First-principles data

B3LYP-D4/C-PCM with 12 explicit outer waters run on [TiF3(OH)2]²⁻(aq), trigonal-bipyramidal, spin multiplicity 2 finished: d_avg(Ti–F) = 1.986 Å, mean Ti–O(hydroxido) bond length = 1.950 Å, number of hydrogen bonds donated to outer-sphere water molecules = 1, number of HOH···solute hydrogen bonds from the outer waters = 8